Compound	Symmetry	Case	Method	Bond length P-H (at the defect) [Å]
ZrSiO4	I41/amd	P on Si's site next to interstitial H, charge 0, Cs symmetry	HSE06 at r2SCAN's lattice	1.389